Computed values

Hf2SnSe4Te2 [C2/m] by optPBE-vdW -> atomic volume 29.4 Å3/atom
ordered ZnSe₀.₅Te₀.₅ [P4̄m2, tetragonal], uniaxial strain ε = +0.5% along [001] by PBEsol -> atomic volume 25.1 Å3/atom
Ti-Rh-Ni-Cu compound TiRhNiCu [Pmmm, orthorhombic] by MACE-MPA-0 (machine-learned potential) -> atomic volume 13.0 Å3/atom
BaInPdCd [R3m] by r²SCAN+SOC -> atomic volume 28.8 Å3/atom